aqueous reaction of HF2⁻ with [Al(OH)3-OSi(OH)3]⁻ (a cluster representing a silicate of Al) that breaks the Al–O bond, 3 extra explicit H2O, [etchant] = 1 M, incoming ligand coordinates to the metal first by B3LYP-D4/C-PCM (remark: this method missed its lab check; continuum solvation is poor at so high a charge; the metal has fewer neighbors than in many solids, so may react far more easily than its film; the metal may hold too few waters; ωB97M-V's barriers on metals are below measured ones; forms with a further bridge, which can be much lower, were left out) -> rise in G at 25 °C evaluated between the same two points as the ωB97M-V barrier 48.0 kJ mol⁻¹
the aqueous cleavage of the Ge-Te bond of GeH2(OH)-TeGeH3 (a cluster model of GeTe) by H3PO4, 3 further explicit waters, etchant at 1 mol/L, direct path with no adduct by B3LYP-D4/C-PCM (remark: this method missed its lab check; the vibrations don't confirm a saddle) -> rise in G at 25 °C evaluated between the same two points as the ωB97M-V barrier 82.3 kJ mol⁻¹
the aqueous cleavage of the Si-Si bond of Si(OH)-Si across the dimer of a nine-atom cage cut from Si(100) and capped with H (a cluster model of silicon) by HF2⁻, 3 further explicit waters, etchant at 1 mol/L, associative path by B3LYP-D4/C-PCM (remark: this method missed its lab check) -> rise in G at 25 °C evaluated between the same two points as the ωB97M-V barrier 59.3 kJ mol⁻¹
attack of H2O2 on the oxidized hafnium nitride surface model Hf(OH)3-NH2 in water that cleaves Hf–N and leaves O–O intact, 3 extra explicit H2O, [etchant] = 1 M, incoming ligand coordinates to the metal first by B3LYP-D4/C-PCM (remark: this method missed its lab check; the metal has fewer neighbors than in many solids, so may react far more easily than its film; the metal may hold too few waters; ωB97M-V's barriers on metals are below measured ones) -> rise in G at 25 °C evaluated between the same two points as the ωB97M-V barrier 46.5 kJ mol⁻¹
Si–C bond cleavage in Si(OH)3-CH2SiH3 (SiC or SiCO cluster model) via acid hydrolysis with H3O⁺ in water, 4 additional explicit water molecules, 1 M etchant, direct pathway without adduct formation by B3LYP-D4/C-PCM (remark: this method missed its lab check; probably too high, as the hydronium must stay beside the bond) -> rise in G at 25 °C evaluated between the same two points as the ωB97M-V barrier 156.8 kJ mol⁻¹
the aqueous cleavage of the Si-Si bond of Si(GeH3)(SiH3)(OH)-SiH3 (a cluster model of SiGe) by water, 3 further explicit waters, in pure water, direct path with no adduct by B3LYP-D4/C-PCM (remark: this method missed its lab check) -> rise in G at 25 °C evaluated between the same two points as the ωB97M-V barrier 119.0 kJ mol⁻¹
Si-Br cleavage reaction between the HF2⁻ anion and halogen-etched silicon in aqueous media (cluster model: Si(SiH3)3-Br), 3 additional explicit H₂O, etchant at 1 mol L⁻¹, associative reaction path by B3LYP-D4/C-PCM (remark: this method missed its lab check; rough, as its top isn't a saddle) -> rise in G at 25 °C evaluated between the same two points as the ωB97M-V barrier 51.1 kJ mol⁻¹
aqueous-phase Si–O bond scission in the SiO2 cluster model Si(OSiH3)3-OH by HF in the presence of acetic acid, 3 more waters included explicitly, 1 mol dm⁻³ etchant with its components already associated, proceeds associatively by B3LYP-D4/C-PCM (remark: this method missed its lab check) -> rise in G at 25 °C evaluated between the same two points as the ωB97M-V barrier 58.1 kJ mol⁻¹